With r²SCAN+U, we obtain for CoO₅ScSr₂ (P2₁) an energy above hull of 76 meV/atom and a density of 4.95 g/cm³.

Calculations on Cu₂Ga₃Y (P6/mmm) with DFT (r2SCAN) yield a field gradient Vzz (Y) of 4.13 ×10²¹ V/m², a field gradient's asymmetry (Y) of 0.00, a field gradient Vzz (Cu) of -0.45 ×10²¹ V/m², a field gradient's asymmetry (Cu) of 0.00, a quadrupole coupling size (Cu) of 2.42 MHz and a highest NQR line (Cu) of 1.21 MHz.

With r²SCAN+rVV10 shifted to the HSE06 gap, we obtain for RbMgIn2Cl5 (Immm) a refractive index at long wavelengths of 1.89, an electronic permittivity of 3.58, a refractive index at 589 nm of 1.96, a birefringence at long wavelengths of 0.068, a birefringence at 589 nm of 0.076 and a Abbe number of 19.

With hybrid DFT (HSE06), we obtain for BiPuSe₄Tl₂ (P2/m) a theoretical band gap of 1.21 eV.

With r²SCAN+rVV10, we obtain for Cr4TiTe8 (P-3m1) a site moments (Ti) of -0.23 μB.

With DFT (r2SCAN), we obtain for In₂La₃Pd₄ (C2/m) an electrons per atom (filled shells, In 5s) of 1.2, a band centre from the Fermi level (filled shells, In 5s) of -5.92 eV, an electrons per atom (filled shells, In 5p) of 2.1 and a band centre from the Fermi level (filled shells, In 5p) of -2.21 eV.

Calculations on FeGaU (P-62m) with DFT (r2SCAN) yield a permittivity at 633 nm (ε1) of -1.4 and a permittivity at 633 nm (ε2) of 26.

With DFT (r2SCAN), we obtain for InMg₂Rh₄Ti (P4/mmm) an elastic constant (C11) of 280 GPa, an elastic constant (C12) of 99.1 GPa, an elastic constant (C13) of 118 GPa, an elastic constant (C33) of 256 GPa, an elastic constant (C44) of 88.1 GPa and an elastic constant (C66) of 80.9 GPa.

With DFT (r2SCAN), we obtain for As₂K₂O₆Zr (P-3m1) an electron mass (in the ab plane) of 0.88 m_e and an electron mass (along c) of 0.90 m_e.

With DFT (r2SCAN), we obtain for CoNi₂Se₄ (Imma) a magnetic moment of 0.00 μB per atom.

With r²SCAN+U, we obtain for Ba₂HfMnO₆ (Fm-3m) a gap slope with pressure of 47.3 meV/GPa, a theoretical gap slope with log volume of -8.20 eV, a theoretical least direct gap slope with log volume of -8.20 eV, a log moment slope with log volume of 0.62 and a hydrostatic bulk modulus of 173 GPa.

With r²SCAN+U shifted to the HSE06 gap, we obtain for Cr₃NaO₈ (C2/m) a refractive index at 589 nm (at 15° from c) of 2.26, a refractive index at 589 nm (at 17° from a) of 2.30 and a refractive index at 589 nm (nearly perpendicular to the ac plane) of 2.34.

With DFT (r2SCAN), we obtain for Rh₃Sc₂Zn₂ (C2/m) a volume of 15.6 Å³ per atom.

Calculations on BaIn₂MgRu (P4/mmm) with DFT (r2SCAN) yield a mean Bader basin volume (Ba) of 30.3 Å³, a mean Bader basin volume (Mg) of 10.9 Å³, a mean Bader basin volume (Ru) of 35.2 Å³ and a mean Bader basin volume (In) of 30.6 Å³.

Calculations on Ge₂MnNa₂S₆ (Cc) with DFT (r2SCAN) yield a theoretical least direct gap of 2.24 eV.

Calculations on Ba₂CuLiP₂ (P-6m2) with hybrid DFT (HSE06) yield a theoretical band gap of 0.99 eV.

Calculations on CaCuGe (P-6m2) with DFT (r2SCAN) yield a nearest neighbours (Cu–Ge) of 2.46 Å and a nearest neighbours (Ca–Ge) of 3.11 Å.

With r²SCAN+rVV10 shifted to the HSE06 gap, we obtain for CsKS₃U (C2/c) a refractive index at long wavelengths of 1.96, an electronic permittivity of 3.84, a refractive index at 589 nm of 2.05, a birefringence at long wavelengths of 0.155, a birefringence at 589 nm of 0.222 and an onset of direct absorption at 1 per μm of 2.56 eV.

With r²SCAN+rVV10, we obtain for InSe₄Sr₂ (P-1) a mean Bader charge (Sr) of 1.53 e, a mean Bader charge (In) of 1.11 e and a mean Bader charge (Se) of -1.04 e.

Calculations on Pd4Pt3Cu2 (C2/m) with DFT (r2SCAN) yield a reflectance (450 nm) of 66 %, a reflectance (550 nm) of 71 %, a reflectance (633 nm) of 74 % and a reflectance (650 nm) of 74 %.

Calculations on Ca2MnO3 (P-3m1) with r²SCAN+U yield a shear modulus of 69.7 GPa, a Young's modulus of 177 GPa, a Poisson ratio of 0.27, a density of 3.97 g/cm³, a hydrostatic bulk modulus of 129 GPa and a universal anisotropy index of 0.16.

Calculations on perovskite neodymium orthochromite with r²SCAN+U yield an electron mass (along b) of 0.89 m_e, an electron mass (along c) of 1.3 m_e and an electron mass (along a) of 1.3 m_e.

Calculations on Cs2Ni3S4 (Fmmm) with DFT (r2SCAN) yield a gap slope with pressure of 4.5 meV/GPa, a theoretical gap slope with log volume of -0.08 eV, a theoretical least direct gap slope with log volume of -0.15 eV and a hydrostatic bulk modulus of 18.9 GPa.

Calculations on B₂CrFe (Amm2) with DFT (r2SCAN) yield a magnetisation of 1.00 T and a spin polarisation at Fermi level of -21 %.